Compound & Space group & Method & Remark & Result \\
\hline
Ga2Al3P2Sb3 & R3m & HSE06 & - & calculated minimum direct energy gap 0.987 eV; hole effective mass m$_{h}$* harmonically averaged over directions 0.181 m₀ \\
NbIr5 & Cmmm & MACE-MPA-0 (machine-learned potential) & without LO-TO splitting & highest optical phonon frequency at Γ 197 cm^-1 \\